Computed values

r2SCAN gives Zr₃Pd₂ZnAl₃ [P6̄2m, #189] a plasma frequency of 3.12 eV, a rms Fermi velocity of 3.41 ×10⁵ m/s, a resistivity times mean free path of 18.1 ×10⁻¹⁶ Ω m², a lowest plasma frequency of 2.81 eV, a highest plasma frequency of 3.67 eV and a resistivity times mean free path along best axis of 14.0 ×10⁻¹⁶ Ω m². r²SCAN+U predicts that La₅Mg₂Mn₃O₁₅ [P1̄, #2] has a volume of 11.8 Å³ per atom. r²SCAN+rVV10 gives Sn4SeS3 [Pmn21] an electron mass (along b) of 0.19 m_e, an electron mass (along c) of 0.73 m_e and an electron mass (along a) of 0.81 m_e. r2SCAN gives ZrP₂ [P4/nmm, #129] a unscreened plasma energy of free electrons of 5.14 eV, a least unscreened plasma energy over polarisations of 2.10 eV, a lowest plasmon of 19.41 eV, a sunlight absorbed by an opaque piece of 46 %, a daylight through a 10 nm film of 17 % and a width of hyperbolic range of 0.32 eV. r²SCAN+U gives FeSc₂SnO₆ [P1, #1] an electrons per atom (filled shells, Fe 3d) of 6.2, a band centre from the valence band top (filled shells, Fe 3d) of -3.39 eV, an electrons per atom (filled shells, Sc 3d) of 1.2, a band centre from the valence band top (filled shells, Sc 3d) of -4.29 eV, an electrons per atom (filled shells, Sn 5s) of 0.6 and a band centre from the valence band top (filled shells, Sn 5s) of -7.95 eV. r2SCAN gives WMo2Ru5 [Fmm2] a states at the Fermi level of 0.71 per eV per atom. r²SCAN+U gives K₃UI₂Br₆ [C2/m, #12] an electrons per atom (filled shells, K 3p) of 6.0, a band centre from the valence band top (filled shells, K 3p) of -12.82 eV, an electrons per atom (filled shells, U 6d) of 2.5, an electrons per atom (filled shells, U 5f) of 2.7, a band centre from the valence band top (filled shells, U 5f) of -1.84 eV and an electrons per atom (filled shells, I 5p) of 5.7. r²SCAN+rVV10 gives Cs₂TlTcCl₆ [Fm3̄m, #225] a sizes of spin moments (with spin-orbit coupling, Tc) of 1.43 μB. r²SCAN+rVV10 gives CsTl₂Bi [Pmmn, #59] a reflectance (450 nm) of 52 %, a reflectance (550 nm) of 49 %, a reflectance (633 nm) of 45 % and a reflectance (650 nm) of 45 %. r²SCAN+U shifted to the HSE06 gap gives NaCoGaF6 [P-31c] a refractive index at long wavelengths of 1.44, an electronic permittivity of 2.06, a refractive index at 589 nm of 1.44, a birefringence at long wavelengths of 0.031, a birefringence at 589 nm of 0.032 and a Abbe number of 85. r2SCAN predicts that Tl₂Sn(PO₄)₂ [P3̄, #147] has an electron density of states mass of 3.0 m_e, an effective density of conduction states at 300 K of 1.3e+20 per cm³, a distance to the next conduction band of 0.89 eV, a hole mass of 4.0 m_e, a hole density of states mass of 10 m_e and an effective density of valence states at 300 K of 8e+20 per cm³. r2SCAN gives Ta4BSe5 [C2/m] a reflectance (450 nm) of 39 %, a reflectance (550 nm) of 47 %, a reflectance (633 nm) of 46 % and a reflectance (650 nm) of 46 %. r2SCAN gives La₆N₃SeS₂ [C2/m, #12] an electrons per atom (filled shells, Se 4p) of 4.4, a band centre from the Fermi level (filled shells, Se 4p) of -3.91 eV, an electrons per atom (filled shells, S 3p) of 4.6 and a band centre from the Fermi level (filled shells, S 3p) of -4.14 eV. r²SCAN+rVV10 predicts that C₁₄H₁₈ClNO₂ [P1̄, #2] has an energy above hull of 193 meV/atom, a cohesive energy of 4.69 eV/atom and a density of 1.36 g/cm³. r2SCAN predicts that MgNiPdAl [F4̄3m, #216] has a reflectance (450 nm) of 45 %, a reflectance (550 nm) of 45 %, a reflectance (633 nm) of 54 % and a reflectance (650 nm) of 57 %. r²SCAN+U+rVV10 gives BaAgCu₂Cl₆ [P1̄, #2] a magnetic moment of 0.10 μB per atom. r2SCAN gives KPbVO₄ [Pnma, #62] an energy above hull of 0.0 meV/atom, a cohesive energy of 5.05 eV/atom, a density of 5.32 g/cm³ and a formation energy with spin-orbit coupling of -2.185 eV/atom. r²SCAN+rVV10 gives CoPt₃Se₈ [R3̄m, #166] a formation energy of -0.38 eV per atom. r2SCAN gives Mg3ZnSn2 [Ibam] a resistivity times mean free path along worst axis of 29.0 ×10⁻¹⁶ Ω m². r2SCAN gives Sr₃Ga₃Si [C2/m, #12] a unscreened plasma energy of free electrons of 2.59 eV, a least unscreened plasma energy over polarisations of 1.21 eV, a lowest plasmon of 11.67 eV, a sunlight absorbed by an opaque piece of 49 %, a daylight through a 10 nm film of 28 % and a width of hyperbolic range of 0.00 eV. r²SCAN shifted to the HSE06 gap gives Cs₃NaRe₆(CN)₆S₈ [Pmna, #53] a refractive index at 589 nm (along a) of 2.42, a refractive index at 589 nm (along b) of 2.40 and a refractive index at 589 nm (along c) of 2.38. r2SCAN gives Ni₂CuGa₂ [P4/mbm, #127] a unscreened plasma energy of free electrons of 4.97 eV, a least unscreened plasma energy over polarisations of 4.66 eV, a lowest plasmon of 14.84 eV, a sunlight absorbed by an opaque piece of 45 %, a daylight through a 10 nm film of 27 % and a width of hyperbolic range of 0.00 eV. r2SCAN predicts that Li₂PrTbO₂Se₂ [P4mm, #99] has a hole mass (in the ab plane) of 0.63 m_e and a hole mass (along c) of 1.6 m_e. r²SCAN+rVV10 gives BaCu₂AlSe₄ [I222, #23] a mean Bader charge (Ba) of 1.46 e, a mean Bader charge (Cu) of 0.43 e, a mean Bader charge (Al) of 2.23 e and a mean Bader charge (Se) of -1.14 e. r2SCAN predicts that NiPtCuSn [F4̄3m, #216] has a formation energy of -0.19 eV per atom. r2SCAN gives AuSn₅As₄ [I4/mmm, #139] a width of hyperbolic range of 0.00 eV and a mean interband ε2 from 800 to 2500 nm of 58. r2SCAN gives CoPd₂ [I4/mmm, #139] a resistivity times mean free path along worst axis of 12.1 ×10⁻¹⁶ Ω m² and a spin polarisation of current of 32 %. r2SCAN gives BaHfF₆ [Cmme, #67] a hole mass (along a) of 1.3 m_e, a hole mass (along c) of 9.4 m_e and a hole mass (along b) of 24 m_e. r2SCAN predicts that ScAg2Zn [I-4m2] has an interband ε2 (0.5 eV) of 56, an interband ε2 (0.75 eV) of 37, an interband ε2 (1 eV) of 34, an interband ε2 (1.25 eV) of 23, an interband ε2 (1.5 eV) of 16 and an interband ε2 (2 eV) of 11. r2SCAN gives CaPd₄In₆ [I4̄2m, #121] a wavelength (dip in reflectance) of 650 nm and a reflectance (dip in reflectance) of 54 %. r²SCAN+rVV10 predicts that Ba₂BiScS₅ [Cmc2₁, #36] has a mean Bader basin volume (Ba) of 26.4 Å³, a mean Bader basin volume (Bi) of 24.2 Å³, a mean Bader basin volume (Sc) of 10.9 Å³ and a mean Bader basin volume (S) of 30.2 Å³. r2SCAN predicts that VCoPt₆ [P4/mmm, #123] has a states at the Fermi level per eV per atom of its element (V 3d) of 0.75, a states at the Fermi level per eV per atom of its element (Co 3d) of 0.70 and a states at the Fermi level per eV per atom of its element (Pt 5d) of 0.81.